DFT results

Crystal; Symmetry; System; Method; Result
NiCuAl₄; P3m1; -; DFT-r2SCAN; "lattice constant a 2.775 Å; lattice constant c 12.41 Å; density 4.619 g/cm³; mean distance to the nearest neighbour 2.549 Å"
Ca₂Cu₆P₅; I4/mmm; biaxially strained by -0.8% in the (001) plane; DFT-r2SCAN; volume 15 Å³ per atom
Zr₂Co₂Ag; P4/mbm; -; vdW-DF3-opt2; density of states within about 0.2 eV of the Fermi level 0.935 states/eV per atom
HfZr₂In; P4/mmm; -; DFT (LDA); energy of formation -0.3 eV per atom